Calculated properties

Compound; Space group; System; Method; Directional harmonic mean hole mass ⟨1/m_h*⟩⁻¹ [m_0]
LaYLuAlO6; R3; 1 + 1 superlattice; DFT-r2SCAN; 2.586